Computed values

We ran HSE06-D3(BJ)//r2SCAN+rVV10 with a ωB97M-V cluster correction on the etch step (*O)2SiF2 + CH2F2(g) → (*O)SiF3 + *OCH2F (CH2F2 breaking the Si-O back bond) on α-quartz SiO$_{2}$(0001) with a geminal silanol density of 9.7 nm⁻² (1.44 nm² surface cell) (remark: not checked against measurements) and found that its pre-reaction adsorption energy (negative = favorable) is -0.33 eV and its relative energy of the product (separated reactants = 0) is 1.46 eV.

We ran RPBE//r2SCAN+rVV10 on the reaction Si4H10(g) → Si2H5* + Si2H5* (dissociative adsorption) at the two atoms of one dimer (bare Si and bare Si) on otherwise H-passivated Si(001)-2×1 surface (2.36 nm² surface cell) (remark: not checked against measurements) and found that its adsorption energy prior to reaction, negative for binding is 0.33 eV and its product energy referenced to the separated reactants is -1.57 eV.

We ran rev-vdW-DF2//r2SCAN+rVV10 on the etch step (*Ge)2GeF2 + F2(g) → (*Ge)GeF3 + *GeF (F2 breaking the Ge-Ge back bond; once the site has reacted with 1 F2) on Si$_{0.5}$Ge$_{0.5}$(100)-(2×1) surface, each dimer atom capped by one F (1.22 nm² surface cell) (remark: not checked against measurements; one random arrangement of the alloy) and found that its pre-reaction adsorption energy, negative for a bound state is -0.09 eV, its energy of reaction, separated reactants to product is -5.70 eV and its lowest reaction energy found among the sites, separated reactants to product is -5.81 eV.

When the reaction N2H4(g) → N2H3* + H* (dissociative adsorption; N2H3 goes to the Ga adatom and H to the N rest atom) at an adatom and the nearest rest atom (bare Ga and bare N) on clean GaN(000-1)-2×2 with Ga adatoms (1.05 nm² cell) is calculated with r2SCAN+rVV10 (remark: not checked against measurements), the adsorption energy prior to reaction, negative for binding is -1.88 eV and the product energy referenced to the separated reactants is -2.87 eV.